La₃Ru₂Ge₄ (No. 12) | r2SCAN | plasma frequency 2.49 eV | rms Fermi velocity 3.18 ×10⁵ m/s | resistivity times mean free path 27.1 ×10⁻¹⁶ Ω m² | lowest plasma frequency 1.74 eV | highest plasma frequency 2.81 eV | resistivity times mean free path along best axis 21.3 ×10⁻¹⁶ Ω m²
V2PdPt3 (Cmmm) | r2SCAN | plasma frequency 2.88 eV | rms Fermi velocity 2.26 ×10⁵ m/s | resistivity times mean free path 14.9 ×10⁻¹⁶ Ω m² | lowest plasma frequency 2.56 eV | highest plasma frequency 3.26 eV | resistivity times mean free path along best axis 12.0 ×10⁻¹⁶ Ω m²
TaMnNi (No. 74) | r2SCAN | plasma frequency 2.60 eV | rms Fermi velocity 1.86 ×10⁵ m/s | resistivity times mean free path 14.8 ×10⁻¹⁶ Ω m² | lowest plasma frequency 2.18 eV | highest plasma frequency 2.83 eV | resistivity times mean free path along best axis 12.5 ×10⁻¹⁶ Ω m²
Eu₅Bi₃ (No. 193) | r²SCAN+rVV10 | plasma frequency 0.52 eV | rms Fermi velocity 1.21 ×10⁵ m/s | resistivity times mean free path 246 ×10⁻¹⁶ Ω m² | lowest plasma frequency 0.43 eV | highest plasma frequency 0.67 eV | resistivity times mean free path along best axis 160 ×10⁻¹⁶ Ω m²